- TaCoIr2 (I-4m2): MACE-MPA-0 (machine-learned potential) K0 276 GPa
- LaFeCo2 (No. 12): DFT-HSE06 (remark: doubtful) atomic volume 20.1 Å3/atom